First-principles data

## an isolated pair of neutral Sc and Kr atoms, lowest electronic state found, relative to the separate atoms
scalar-relativistic MP2 results
remark: not checked against measurements
interaction energy (0.4 Å apart): 2616.4 eV
interaction energy (0.45 Å apart): 1839.3 eV
interaction energy (0.5 Å apart): 1333.1 eV
interaction energy (0.6 Å apart): 764.8 eV
interaction energy (0.7 Å apart): 477.6 eV
interaction energy (0.8 Å apart): 310.3 eV

## isolated neutral Mn–Bi atom pair, lowest potential curve found, separated-atom asymptote set to zero
scalar-relativistic ωB97M-V results
remark: not checked against measurements; lacks spin-orbit coupling, which matters here
interaction energy (1.6 Å apart): 17.26 eV
interaction energy (1.8 Å apart): 7.170 eV
interaction energy (2 Å apart): 2.540 eV
interaction energy (2.2 Å apart): 0.525 eV
interaction energy (2.4 Å apart): -0.217 eV

## isolated neutral C–Mo atom pair, lowest potential curve found, separated-atom asymptote set to zero
scalar-relativistic MP2 results
remark: not checked against measurements
interaction energy (1.5 Å apart): -4.567 eV

## isolated neutral Tc–In atom pair, lowest potential curve found, separated-atom asymptote set to zero
scalar-relativistic CCSD(T) results
remark: not checked against measurements
interaction energy (0.9 Å apart): 360.5 eV
interaction energy (1 Å apart): 230.2 eV
interaction energy (1.1 Å apart): 151.1 eV
interaction energy (1.2 Å apart): 100.2 eV
interaction energy (1.3 Å apart): 66.63 eV
interaction energy (1.4 Å apart): 44.46 eV

## an isolated pair of neutral He and La atoms, lowest electronic state found, relative to the separate atoms
scalar-relativistic MP2 results
remark: not checked against measurements
interaction energy (0.8 Å apart): 66.71 eV
interaction energy (0.9 Å apart): 43.98 eV
interaction energy (1 Å apart): 29.94 eV
interaction energy (1.1 Å apart): 20.87 eV
interaction energy (1.2 Å apart): 14.71 eV
interaction energy (1.3 Å apart): 10.38 eV

## an isolated pair of neutral Rb and Mo atoms, lowest electronic state found, relative to the separate atoms
scalar-relativistic LDA results
remark: not checked against measurements; the basis may hold a barely bound electron too tightly
interaction energy (0.35 Å apart): 6415.5 eV

## isolated neutral K–Ag atom pair, lowest potential curve found, separated-atom asymptote set to zero
scalar-relativistic PBE0 results
remark: not checked against measurements
interaction energy (0.6 Å apart): 925.2 eV
interaction energy (0.7 Å apart): 542.5 eV
interaction energy (0.8 Å apart): 319.9 eV
interaction energy (0.9 Å apart): 195.9 eV
interaction energy (1 Å apart): 124.8 eV
interaction energy (1.1 Å apart): 81.68 eV

## an isolated pair of neutral C and Tc atoms, lowest electronic state found, relative to the separate atoms
scalar-relativistic MP2 results
remark: not checked against measurements
interaction energy (1 Å apart): 27.93 eV
interaction energy (1.1 Å apart): 12.57 eV
interaction energy (1.2 Å apart): 3.652 eV
interaction energy (1.3 Å apart): -1.544 eV
interaction energy (1.4 Å apart): -4.479 eV

## isolated neutral As–Sr atom pair, lowest potential curve found, separated-atom asymptote set to zero
scalar-relativistic Hartree-Fock results
remark: not checked against measurements
interaction energy (1.3 Å apart): 51.87 eV
interaction energy (1.4 Å apart): 35.78 eV
interaction energy (1.5 Å apart): 24.99 eV
interaction energy (1.6 Å apart): 17.72 eV
interaction energy (1.8 Å apart): 9.292 eV
interaction energy (2 Å apart): 4.940 eV

## isolated neutral Ag–Te atom pair, lowest potential curve found, separated-atom asymptote set to zero
scalar-relativistic CCSD(T) results
remark: not checked against measurements
interaction energy (1.5 Å apart): 29.09 eV
interaction energy (1.6 Å apart): 18.08 eV
interaction energy (1.8 Å apart): 6.158 eV
interaction energy (2 Å apart): 1.016 eV
interaction energy (2.2 Å apart): -1.109 eV
interaction energy (2.4 Å apart): -1.852 eV

## isolated neutral Kr–Hf atom pair, lowest potential curve found, separated-atom asymptote set to zero
scalar-relativistic MP2 results
remark: not checked against measurements; lacks spin-orbit coupling, which matters here
interaction energy (1.1 Å apart): 141.0 eV
interaction energy (1.2 Å apart): 94.29 eV
interaction energy (1.3 Å apart): 63.32 eV
interaction energy (1.4 Å apart): 43.14 eV
interaction energy (1.5 Å apart): 29.69 eV
interaction energy (1.6 Å apart): 20.66 eV

## isolated neutral F–Re atom pair, lowest potential curve found, separated-atom asymptote set to zero
scalar-relativistic CCSD(T) results
remark: not checked against measurements
interaction energy (0.6 Å apart): 530.9 eV
interaction energy (0.7 Å apart): 292.0 eV

## isolated neutral Tc–Sb atom pair, lowest potential curve found, separated-atom asymptote set to zero
scalar-relativistic LDA results
remark: not checked against measurements
interaction energy (0.35 Å apart): 8506.5 eV
interaction energy (0.4 Å apart): 5840.6 eV
interaction energy (0.45 Å apart): 4196.3 eV
interaction energy (0.5 Å apart): 3117.1 eV
interaction energy (0.6 Å apart): 1785.0 eV
interaction energy (0.7 Å apart): 1024.1 eV

## an isolated pair of neutral He and W atoms, lowest electronic state found, relative to the separate atoms
scalar-relativistic MP2 results
remark: not checked against measurements; lacks spin-orbit coupling, which matters here
interaction energy (1.2 Å apart): 8.435 eV
interaction energy (1.3 Å apart): 5.502 eV
interaction energy (1.4 Å apart): 3.705 eV
interaction energy (1.5 Å apart): 2.627 eV
interaction energy (1.6 Å apart): 1.948 eV
interaction energy (1.8 Å apart): 1.047 eV

## isolated neutral Ge–Pt atom pair, lowest potential curve found, separated-atom asymptote set to zero
scalar-relativistic PBE0 results
remark: not checked against measurements
interaction energy (0.8 Å apart): 508.7 eV
interaction energy (0.9 Å apart): 311.5 eV

## isolated neutral Li–Hf atom pair, lowest potential curve found, separated-atom asymptote set to zero
scalar-relativistic Hartree-Fock results
remark: not checked against measurements
interaction energy (0.125 Å apart): 9115.0 eV
interaction energy (0.15 Å apart): 6515.5 eV
interaction energy (0.2 Å apart): 3605.4 eV
interaction energy (0.25 Å apart): 2177.3 eV
interaction energy (0.3 Å apart): 1413.8 eV
interaction energy (0.35 Å apart): 965.7 eV

## an isolated pair of neutral Zn and Pb atoms, lowest electronic state found, relative to the separate atoms
scalar-relativistic MP2 results
remark: not checked against measurements; lacks spin-orbit coupling, which matters here
interaction energy (1.1 Å apart): 131.1 eV
interaction energy (1.2 Å apart): 82.75 eV
interaction energy (1.3 Å apart): 52.68 eV
interaction energy (1.4 Å apart): 33.75 eV
interaction energy (1.5 Å apart): 21.67 eV
interaction energy (1.6 Å apart): 13.88 eV

## isolated neutral Tc–Cd atom pair, lowest potential curve found, separated-atom asymptote set to zero
scalar-relativistic Hartree-Fock results
remark: not checked against measurements
interaction energy (0.8 Å apart): 582.2 eV
interaction energy (0.9 Å apart): 352.3 eV
interaction energy (1 Å apart): 222.5 eV
interaction energy (1.1 Å apart): 145.9 eV
interaction energy (1.2 Å apart): 98.62 eV
interaction energy (1.3 Å apart): 68.20 eV

## isolated neutral Be–W atom pair, lowest potential curve found, separated-atom asymptote set to zero
scalar-relativistic Hartree-Fock results
remark: not checked against measurements; lacks spin-orbit coupling, which matters here
interaction energy (1.3 Å apart): 12.91 eV
interaction energy (1.4 Å apart): 9.395 eV
interaction energy (1.5 Å apart): 6.983 eV
interaction energy (1.6 Å apart): 5.053 eV
interaction energy (1.8 Å apart): 2.173 eV
interaction energy (2 Å apart): 0.640 eV

## isolated neutral Zn–Xe atom pair, lowest potential curve found, separated-atom asymptote set to zero
scalar-relativistic MP2 results
remark: not checked against measurements
interaction energy (1.6 Å apart): 17.26 eV
interaction energy (1.8 Å apart): 8.868 eV
interaction energy (2 Å apart): 4.821 eV
interaction energy (2.2 Å apart): 2.756 eV
interaction energy (2.4 Å apart): 1.621 eV
interaction energy (2.6 Å apart): 0.957 eV

## an isolated pair of neutral Na and Tl atoms, lowest electronic state found, relative to the separate atoms
scalar-relativistic LDA results
remark: not checked against measurements
interaction energy (0.25 Å apart): 8488.4 eV
interaction energy (0.3 Å apart): 5452.6 eV
interaction energy (0.35 Å apart): 3680.6 eV
interaction energy (0.4 Å apart): 2579.7 eV
interaction energy (0.45 Å apart): 1851.9 eV
interaction energy (0.5 Å apart): 1350.6 eV

## an isolated pair of neutral Se and Zr atoms, lowest electronic state found, relative to the separate atoms
scalar-relativistic ωB97M-V results
remark: not checked against measurements
interaction energy (2.2 Å apart): -4.562 eV

## an isolated pair of neutral Rb and Tc atoms, lowest electronic state found, relative to the separate atoms
scalar-relativistic ωB97M-V results
remark: not checked against measurements
interaction energy (0.8 Å apart): 486.6 eV
interaction energy (0.9 Å apart): 307.8 eV
interaction energy (1 Å apart): 195.4 eV
interaction energy (1.1 Å apart): 125.3 eV
interaction energy (1.2 Å apart): 81.04 eV
interaction energy (1.3 Å apart): 53.21 eV

## isolated neutral F–Rb atom pair, lowest potential curve found, separated-atom asymptote set to zero
scalar-relativistic PBE0 results
remark: not checked against measurements
interaction energy (0.45 Å apart): 937.9 eV
interaction energy (0.5 Å apart): 699.5 eV
interaction energy (0.6 Å apart): 408.7 eV
interaction energy (0.7 Å apart): 240.0 eV
interaction energy (0.8 Å apart): 140.0 eV
interaction energy (0.9 Å apart): 82.59 eV

## isolated neutral He–Hg atom pair, lowest potential curve found, separated-atom asymptote set to zero
scalar-relativistic r2SCAN results
remark: not checked against measurements
interaction energy (2.4 Å apart): 0.268 eV
interaction energy (2.6 Å apart): 0.144 eV
interaction energy (2.8 Å apart): 0.077 eV
interaction energy (3 Å apart): 0.040 eV

## isolated neutral C–K atom pair, lowest potential curve found, separated-atom asymptote set to zero
scalar-relativistic CCSD(T) results
remark: not checked against measurements
interaction energy (1.4 Å apart): 5.529 eV
interaction energy (1.5 Å apart): 3.911 eV
interaction energy (1.6 Å apart): 2.702 eV
interaction energy (1.8 Å apart): 0.765 eV
interaction energy (2 Å apart): -0.862 eV
interaction energy (2.2 Å apart): -1.675 eV

## an isolated pair of neutral Li and B atoms, lowest electronic state found, relative to the separate atoms
scalar-relativistic CCSD(T) results
remark: not checked against measurements
interaction energy (1.2 Å apart): 3.736 eV
interaction energy (1.3 Å apart): 2.251 eV
interaction energy (1.4 Å apart): 1.162 eV
interaction energy (1.5 Å apart): 0.392 eV
interaction energy (1.6 Å apart): -0.131 eV
interaction energy (1.8 Å apart): -0.806 eV

## an isolated pair of neutral Be and C atoms, lowest electronic state found, relative to the separate atoms
scalar-relativistic CCSD(T) results
remark: not checked against measurements
interaction energy (0.05 Å apart): 5145.4 eV
interaction energy (0.07 Å apart): 3319.4 eV
interaction energy (0.1 Å apart): 2025.9 eV
interaction energy (0.125 Å apart): 1457.9 eV
interaction energy (0.15 Å apart): 1095.2 eV
interaction energy (0.2 Å apart): 664.4 eV

## an isolated pair of neutral Nb and Ir atoms, lowest electronic state found, relative to the separate atoms
scalar-relativistic Hartree-Fock results
remark: not checked against measurements; lacks spin-orbit coupling, which matters here
interaction energy (1.8 Å apart): 3.646 eV
interaction energy (2 Å apart): 1.175 eV

## isolated neutral Rb–Hf atom pair, lowest potential curve found, separated-atom asymptote set to zero
scalar-relativistic MP2 results
remark: not checked against measurements
interaction energy (1 Å apart): 220.1 eV

## isolated neutral B–Co atom pair, lowest potential curve found, separated-atom asymptote set to zero
scalar-relativistic MP2 results
remark: not checked against measurements
interaction energy (0.1 Å apart): 9642.1 eV
interaction energy (0.125 Å apart): 6727.3 eV
interaction energy (0.15 Å apart): 4908.5 eV
interaction energy (0.2 Å apart): 2814.7 eV
interaction energy (0.25 Å apart): 1727.3 eV
interaction energy (0.3 Å apart): 1123.3 eV

## isolated neutral Ca–Rb atom pair, lowest potential curve found, separated-atom asymptote set to zero
scalar-relativistic PBE0 results
remark: not checked against measurements
interaction energy (0.25 Å apart): 8037.7 eV
interaction energy (0.3 Å apart): 5264.9 eV
interaction energy (0.35 Å apart): 3661.6 eV
interaction energy (0.4 Å apart): 2594.6 eV
interaction energy (0.45 Å apart): 1832.9 eV
interaction energy (0.5 Å apart): 1334.1 eV